Simulation summary

DFT-PBEsol run on Fe3Co2Ni (space group P-3m1), +1.5% biaxial strain in the (0001) plane finished: mean atomic volume = 11.2 A^3/atom